Calculated properties

SnCuPd₂ in Pmma by DFT (r2SCAN) => lowest plasmon energy ħω_pl 14.33 eV